Simulation summary

| compound | space group | case | theory | remark | result |
|---|---|---|---|---|---|
| ordered Hf0.5Zr0.5O2 | P-1 | Co-for-Hf substitution, alloy with an ordered atomic arrangement | DD-RSH-CAM | this method missed its lab check on levels | zero phonon line (electron capture at charge -1) 3.80 eV; relaxation energy (electron capture at charge -1) 1.18 eV; mean phonon energy (electron capture at charge -1) 74 meV; lower bound on the Huang Rhys factor (electron capture at charge -1) 16.0; classical barrier to nonradiative capture (electron capture at charge -1) 1.45 eV; emission peak if radiative (electron capture at charge -1) 2.62 eV |
| amorphous indium gallium oxide with an atomic In:Ga ratio of 3:1 | - | O atom (bonded to 2 In and 1 Ga at 1.86 to 2.14 Å), quenched structure 8, no defects | r2SCAN with semicore states | such values missed their lab check; a learned potential made the glass | quadrupole coupling C_Q of ¹⁷O 5.07 MHz |
| dinickel silicide (Ni2Si) | Pnma | Zn-for-Ni substitution, lowest-energy inequivalent site, rich limits bounded by the elemental phases or spontaneous vacancy formation, competing compounds not considered | optB86b-vdW on r2SCAN geometries | not checked against measurements | solution energy (Ni-rich, Zn from bulk Zn) 1.26 eV; solution energy (Si-rich, Zn from bulk Zn) 0.45 eV |
| a single Cr adatom on Si(111), with one F on each top Si atom | - | - | transition-state theory on PBEsol with r2SCAN+rVV10's prefactor | the same calculation in r2SCAN+rVV10 missed its lab check on barriers; an idealized termination; only a scale, as the barrier is under 3 kT | rate per path of hopping in the easiest direction (250 °C) 3.9e+11 s⁻¹; rate per path of hopping in the easiest direction (400 °C) 6.4e+11 s⁻¹ |
| amorphous gallium zinc oxide with an atomic Ga:Zn ratio of 5:1 | - | O atom (of a hydroxyl; neighbours Ga at 2.01 Å (which has 5 O), Ga at 2.11 Å (5 O), Zn at 2.19 Å (4 O); H at 0.967 Å; 0.97 Å from the defect) at interstitial H (charge -1; as a hydroxyl; nearest metals Ga at 2.5 Å, Zn at 2.6 Å, Ga at 2.7 Å, Zn at 2.8 Å and Ga at 3.0 Å) | r2SCAN ΔSCF | a learned potential made the glass; metals trap two of the electrons; without the cell's charged background, about 0.2 eV higher per unit of positive charge | core-level O 1s binding-energy shift (relative to its element's mean in the defect-free film) 0.75 eV |
| Mn substituting for Ni at the Σ5 (210)[001] symmetric tilt grain boundary in fluorite NiSi2 | - | areal solute density 1/1.30 nm⁻² | r2SCAN | not checked against measurements; the cut leaves faces that lie above the crystal's plain ones | Rice-Wang change in the work of separation per solute atom (negative if embrittling) (solute at its most stable site on either fracture surface) 0.38 eV; change in the work of separation per area (solute at its most stable site on either fracture surface) 0.05 J/m²; free-surface segregation energy from a substitutional site in bulk NiSi2 (negative if bound) (solute at its most stable site on either fracture surface) 0.54 eV |
| cubic aluminum antimonide | - | I-for-Sb substitution | HSE06 | - | distance from the I atom to its nearest neighbour, Al (charge 0) 2.86 Å; displacement of the I atom from the lattice site (charge 0) 0.10 Å; distance from the I atom to its nearest neighbour, Al (charge -2) 2.62 Å; displacement of the I atom from the lattice site (charge -2) 1.57 Å |
| (111)-oriented CoSi2 with a bare surface ending in the atomic planes Si, Co, Si | - | F atom (bonded to C; one of 6 alike) of intact adsorbed hexafluoroacetylacetone (enol), adsorbed at an areal density of 0.91/nm² | r2SCAN ΔSCF on r2SCAN+rVV10 geometries | not checked against measurements | core-level F 1s binding-energy shift (relative to F bonded to C in gaseous Hhfac, a mean over 6 such atoms, after adding the adsorbate-free surface's work function) -2.10 eV; initial-state part of the F 1s shift (relative to F bonded to C in gaseous Hhfac, a mean over 6 such atoms, after adding the adsorbate-free surface's work function) -0.24 eV; final-state (screening) part of the F 1s shift (relative to F bonded to C in gaseous Hhfac, a mean over 6 such atoms, after adding the adsorbate-free surface's work function) -1.86 eV |
| AlAs | F-43m | in compression along [100], other stresses relaxed | r2SCAN | - | shortest Al-As distance (among the unstrained crystal's neighbours, at the highest stress) 2.46 Å; longest Al-As distance (among the unstrained crystal's neighbours, at the highest stress) 2.46 Å |
| α-cristobalite SiO2(101) with 4.9 single silanols per nm² | - | band of the antisymmetric Si-O stretch of O bonded to two Si (one mode per cell) at the reacting site before the step O-SiMe3* + GaMe3 → O-GaMe2* + SiMe4 (earlier: SiMe3(NMe2) binds at O-H and loses NMe2 as HNMe2), 1.6 nm² cell | PBEsol | not checked against measurements; rough, from few k-points | infrared intensity (per cell, summed over both in-plane directions) 10 km/mol |
| near-surface P out-diffusion in Ru(10-10) | - | θ = 1.4 P atoms nm⁻², segregation from the preferred site 2.15–4.3 Å deep to the preferred surface site | RPBE on rescaled rev-vdW-DF2 geometries | not checked against measurements; metastable, as a structure with a displaced host atom lies over 1 eV lower; the saddle leads to a state with a displaced host atom; not the effective barrier, as the route passes a lower minimum that would trap the atom | energy of the saddle point relative to the starting site (without zero-point energy) 0.01 eV |
| amorphous indium zinc oxide with an atomic In:Zn ratio of 5:1 | - | O atom (bonded to 3 In and 1 Zn; 2.91 Å from the defect) at interstitial H (charge +1; as a hydroxyl; nearest metals Zn at 2.4 Å, In at 2.6 Å, Zn at 2.7 Å, In at 2.7 Å and In at 2.8 Å) | r2SCAN | such values missed their lab check; a learned potential made the glass | quadrupole coupling C_Q of ¹⁷O 1.68 MHz; field-gradient asymmetry η 0.72 |
| decomposition of adsorbed Hf(NH)Br to adsorbed HfBr and adsorbed NH on Hf/N-terminated HfN(100) | - | - | rev-vdW-DF2 | this method puts whole depositions too far uphill | reaction energy (each species adsorbed separately) 2.42 eV |
| clean Co(0001) | - | ordered monolayer of the phosphonic acid C10H6F17O3P (R-PO(OH)2 → RPO3H* + ½ H2, R = 1H,1H,2H,2H-perfluorodecyl), 3.17 molecules per square nanometre, with 1 in the computational cell | optB88-vdW on rev-vdW-DF2 geometries | not checked against measurements; uncertain by about 0.2 μB | change in the ferromagnetic slab's spin moment on coating 0.0 μB per molecule |
| amorphous mixed oxide of indium, gallium and zinc in the atomic proportions 1:3:2 | - | Ga atom (with a share of the trapped electrons; neighbours O at 1.84, 1.89 and 1.91 Å; nearest metal In at 2.70 Å; 1.37 Å from the defect) at an O vacancy with one H 3.8 Å away (charge -1; as H on metal; the missing O was bonded to 3 Ga; the metals nearest to the vacant site are Ga at 1.4 Å, In at 2.1 Å, Zn at 2.4 Å, Ga at 3.3 Å and Ga at 3.4 Å) | r2SCAN | such values missed their lab check; a learned potential made the glass; metals trap two of the electrons, and in HSE06 such forms are almost never as stable as charge +1 | quadrupole coupling C_Q of ⁷¹Ga 14.4 MHz; field-gradient asymmetry η 0.82 |
| rhodium metal (Rh) | Fm-3m | tungsten atoms randomly occupying rhodium lattice sites, 2.9 for every 100 atomic sites of the perfect crystal | PBEsol | - | shortest distance from W to the nearest W 2.84 Å; shortest distance from W to the nearest Rh 2.57 Å; shortest distance from Rh to the nearest Rh 2.63 Å |
| wurtzite aluminum nitride | P63mc | Sc-for-Al substitution neighboring a N vacancy, charge -1, spin 1, about Cs symmetry, nucleus: Sc with 3 N at 2.11 to 2.16 Å, part of the defect and with the most spin | r2SCAN on HSE06 geometries | transition-metal guests' couplings missed their lab check; the orbital term is left out, and may be large | isotropic ⁴⁵Sc hyperfine coupling a 49.9 MHz; axial ⁴⁵Sc hyperfine coupling b (A∥ = a + 2b) 5.05 MHz |
| wurtzite AlN co-doped with Zn (16.7% of cation sites) and Ti (16.7% of cation sites) | - | (0001)-oriented film at +1% epitaxial strain, biaxial, one Al32Zn8Ti8N48 special quasirandom structure, uniform switching through the hexagonal layered (h-BN-type) phase | r2SCAN | not checked against measurements | switching barrier 269.1 meV per formula unit; energy of the reversed state relative to the start, with the dopants left in place -2.2 meV per formula unit; spontaneous polarization (half the charge switched along c) 123.8 μC/cm² |
| germanium-I | - | Ga–vacancy pair, energetically preferred configuration in each charge state | r2SCAN | the spin is unsure | relaxation volume (charge -1, Fermi level at the valence band top) -12.7 Å³; relaxation volume (charge -1, Fermi level at the conduction band bottom) -20.1 Å³; slope of the formation energy with tensile biaxial strain in the (001) plane (charge -1, Fermi level at the valence band top) 74 meV/%; slope of the formation energy with tensile strain under uniaxial stress along [110] (charge -1, Fermi level at the valence band top, minimum over orientations) 24 meV/%; slope of the formation energy with tensile strain under uniaxial stress along [110] (charge -1, Fermi level at the valence band top, maximum over orientations) 48 meV/% |
| F in-diffusion saddle point for the mixed Al–Co termination of CoAl(110) | - | most weakly held atom of an adsorbed F layer, 4.4 atoms per nm² (3 per cell), remainder left on the surface, between the shallow (≤ 2.15 Å) and deeper (2.15–4.3 Å) minima, both lowest-energy sites | rev-vdW-DF2 | the saddle leads to a state with a displaced host atom | vibrational frequency of F in the fixed host (lower of two modes across the path) 246 cm⁻¹; vibrational frequency of F in the fixed host (higher of two modes across the path) 603 cm⁻¹ |
| magnesium oxide (MgO) | Fm-3m | vanadium-for-Mg substitution, charge +2, spin 1/2, about D4h symmetry, nucleus: Mg with 6 O at 2.06 to 2.13 Å, 3.01 Å from the atom with the most spin, mean of 4 alike | r2SCAN on HSE06 geometries | the isotropic part lacks core polarization | isotropic ²⁵Mg hyperfine coupling a -1.63 MHz; axial ²⁵Mg hyperfine coupling b (A∥ = a + 2b) -0.21 MHz |
| diamond(111) with each outermost C atom bearing one H | - | ordered monolayer of the alkene C6H12 (C-H* + R-CH=CH2 → C-CH2CH2R*, R = butyl), 5.21 molecules per square nanometre, with 2 in the computational cell | r2SCAN+rVV10 on rev-vdW-DF2 geometries | this kind of calculation missed its lab check; such changes were mostly too negative | change in work function on coating (the step in the vacuum level, with no band bending) -0.42 eV |
| ligand-exchange pathway from ReCl5 + Al(CH3)3 to Re(CH3)Cl4 + Al(CH3)2Cl in the gas phase | - | - | ωB97M-V//ωB97X-D3(BJ) | not checked against measurements; strong spin-orbit coupling is left out | reaction enthalpy at 298 K -118.1 kJ/mol; Gibbs energy of reaction at 100 °C and 1 bar -125.8 kJ/mol; Gibbs energy of reaction at 200 °C and 1 bar -128.2 kJ/mol; Gibbs energy of reaction at 300 °C and 1 bar -130.5 kJ/mol; Gibbs energy of reaction at 400 °C and 1 bar -132.9 kJ/mol |
| amorphous mixed oxide of indium, gallium and zinc in the atomic proportions 1:1:2 | - | O atom (neighbours Ga at 1.87 Å (which has 4 O), Zn at 1.90 Å (3 O), Zn at 2.00 Å (4 O), Zn at 2.38 Å (4 O)), defect-free, melt-quenched sample 5, broadened by 1 eV, energy scale aligned to the experimental peak of ZnO | r2SCAN with half a core hole | not checked against measurements; a learned potential made the glass | peak cross-section of the O K-edge absorption (1st of 2 peaks) 1.60 Mb; peak cross-section of the O K-edge absorption (2nd of 2 peaks) 0.50 Mb |